With HSE06 hybrid DFT, we obtain for an nitrogen vacancy in a stack of a-HfO₂ between two TiN(001) electrodes (electrode termination layer at interface 1, number of Ti neighbours = 5, sheet density 8.6×10¹³/cm²) (remark: one site in one model; not checked against measurements) a defect formation energy, EF set by the metal electrode, μ from the total energy of the N₂ molecule of 2.46 eV.